Computed values

We ran GGA-PBEsol on Se substituting for Sb in InAl3P2Sb2 (Cmm2) (1 in 8) and found that its ΔE_sub is -0.52 eV. We ran r²SCAN+SOC on a lithium atom occupying a magnesium lattice site in MgHf₂In₃ (Cmmm) (substituted fraction x = 1/6) (remark: doubtful: it includes the strain energy of another functional's geometry) and found that its ΔE_sub is -0.19 eV. When Ta substituting for Np in NpSi3 (P4/mmm) (1 in 8) is calculated with GGA-PBEsol, the ΔE_sub is 1.71 eV. We ran r²SCAN+D3(BJ) on a lutetium atom occupying a strontium lattice site in K2NiF4-type Sr₂VO₄ (substituted fraction x = 1/10) (remark: doubtful: it includes the strain energy of another functional's geometry) and found that its ΔE_sub is -1.08 eV. When a cadmium atom occupying a gallium lattice site in ordered Ga₀.₂₅Al₀.₇₅As₀.₅Sb₀.₅ (P3m1) (substituted fraction x = 1/4) is calculated with HSE (remark: doubtful: it includes the strain energy of another functional's geometry), the ΔE_sub is 0.81 eV. When Al substituting for Ti in Ti2Ag (I4/mmm) (1 in 18) is calculated with GGA-PBEsol, the ΔE_sub is -0.53 eV. When an arsenic atom occupying a silicon lattice site (site 13 of 13) in Ge₂Si₁₃C (Cm) (substituted fraction x = 1/39) is calculated with GGA-PBEsol, the ΔE_sub is 0.07 eV. We ran SevenNet-l3i5+D3(BJ) (machine-learned potential) on a silicon atom occupying an arsenic lattice site (site 6 of 6) in Al₇PAs₆ (Cm) (substituted fraction x = 1/18) and found that its ΔE_sub is 1.75 eV.